Calculated properties

formula, symmetry, case, method, result
GeNF, P-3m1, -, vdW-DF-cx, theoretical band gap Eg 0.37 eV
BaYPd4Ge2Si2, P4/mmm, -, r²SCAN, formation energy from the elements -0.81 eV per atom
AcRuGe3, Pm-3n, "(100) slab, another cut", r²SCAN, specific surface energy 1.01 J/m²
Lu3Ru4Ge13, Pm-3n, -, GGA-PBEsol, formation energy from the elements -0.45 eV per atom